Simulation summary

* Sn2GeSiO8 (C2): MACE-MPA-0 (machine-learned potential) θ_D from elastic constants 282.1 K
* orthorhombic RbBaI3 (Pnma, orthorhombic): PET-MAD-S 1.6 (machine-learned potential) θ_D from elastic constants 109.9 K
* monoclinic PbCdHgZn3Se6 (Cm, monoclinic): PET-MAD-S 1.6 (machine-learned potential) θ_D from elastic constants 187.8 K
* monoclinic Cd4S2TeSe (Pm, monoclinic): DFT (LDA) θ_D from elastic constants 196.1 K
* CsCl-type FeCo: optB88-vdW θ_D from elastic constants 458.5 K
* cubic Mg3ZnO4 (Pm-3m, cubic): MACE-MPA-0 (machine-learned potential) θ_D from elastic constants 744.5 K
* BaSrTiSnO6 (I-4): SevenNet-l3i5 (machine-learned potential) θ_D from elastic constants 510.4 K
* GaAlInB5N8 (Pm): PET-OMAD-S (machine-learned potential) θ_D from elastic constants 779.6 K
* orthorhombic Sn2SiGe (Imm2, orthorhombic): DFT-PBE (remark: doubtful) θ_D from elastic constants 275.0 K
* tetragonal AlInP2 (P-4m2, tetragonal): DFT-PBEsol θ_D from elastic constants 375.4 K
* rhombohedral InBi2GaO6 (R3, rhombohedral): SevenNet-0 (machine-learned potential) θ_D from elastic constants 293.7 K
* rhombohedral Mg4Sn3SiN8 (R3m, rhombohedral): PET-OMAD-S (machine-learned potential) θ_D from elastic constants 515.9 K
* Ti2SnGeO8 (P-1): rigid-ion Morse (force field) θ_D from elastic constants 749.9 K
* monoclinic CaCdC2O6 (P2_1/c, monoclinic): MACE-MPA-0 (machine-learned potential) θ_D from elastic constants 398.6 K
* cubic Ag4BrCl3 (Pm-3m, cubic): PET-OMAD-S (machine-learned potential) θ_D from elastic constants 146.6 K
* monoclinic Cd5HgS3Se3 (Pm, monoclinic): PET-OMAD-S+D3(BJ) (machine-learned potential) θ_D from elastic constants 174.0 K
* La2Zn (I4/mcm): DFT-PBEsol θ_D from elastic constants 191.0 K
* orthorhombic RbAlHf2S4O2 (Cmmm, orthorhombic): SevenNet-l3i5+D3(BJ) (machine-learned potential) θ_D from elastic constants 353.1 K
* hexagonal Mg7Zn (P-6m2, hexagonal): PET-OMAD-S (machine-learned potential) θ_D from elastic constants 350.9 K
* cubic Cr6Cu2CN (Fm-3m, cubic): DFT-PBEsol θ_D from elastic constants 566.1 K
* tetragonal Sc2Au2SnGe (P-4m2, tetragonal): DFT-PBEsol θ_D from elastic constants 278.4 K
* trigonal Sc2NiAl3 (P-3m1, trigonal): PET-OMat-S (machine-learned potential) θ_D from elastic constants 370.4 K
* Pb2Si4C5Ge (Cm): PET-OMAD-S (machine-learned potential) θ_D from elastic constants 301.9 K
* trigonal LuScGa2O6 (P-3m1, trigonal): DFT-PBEsol θ_D from elastic constants 524.8 K
* CdMg3O4 (Amm2): MACE-MPA-0+D3(BJ) (machine-learned potential) θ_D from elastic constants 388.5 K
* tetragonal CaPbB4C4 (I422, tetragonal): DFT-PBEsol θ_D from elastic constants 575.8 K
* tetragonal Li4BaN2 (I4_1/amd, tetragonal): DFT-PBEsol θ_D from elastic constants 356.3 K
* tetragonal In2SbAs (P-4m2, tetragonal): PET-OMat-S (machine-learned potential) θ_D from elastic constants 205.0 K
* rhombohedral MgAl3Si8 (R-3m, rhombohedral): PET-OMat-S (machine-learned potential) θ_D from elastic constants 431.2 K
* trigonal Sn3Ge2Si (P3m1, trigonal): DFT-PBEsol θ_D from elastic constants 250.3 K
* Zr2CoNi3Si4 (C222): SevenNet-l3i5 (machine-learned potential) θ_D from elastic constants 419.1 K
* hexagonal TiTaSi2 (P-6m2, hexagonal): DFT-PBEsol θ_D from elastic constants 393.4 K